First-principles data

compound	space group	method	electronic DOS at the Fermi energy [per eV per atom]
NbRhPdAu	I-4m2	r2SCAN	0.42